With r²SCAN, we obtain for Ag3CuIn8 (space group C222) an energy of formation of -0.04 eV/atom.
Calculations on sillimanite (Al2SiO5) (biaxial ε_∥ = +3%, (100) plane) with GGA-PBEsol yield a mean electron mass of 0.40 m_e.
When SnS2 (P-3m1) is measured, the band gap is 2.22 eV (hexagonal, 300 K). With GW (G0W0@PBE), we obtain for 2H-tin disulfide a calculated band gap of 1.94 eV.
With GGA-PBEsol, we obtain for VMoCo2Si2 (space group Pmn21, #31) (biaxial ε_∥ = -1.5%, (001) plane) a lattice constant a of 3.475 Å, a lattice constant b of 5.885 Å, a lattice constant c of 6.905 Å, a density of 7.546 g/cm³, a mean distance to the nearest neighbour of 2.310 Å and a shortest distance from V to its first shell of neighbours of 2.488 Å.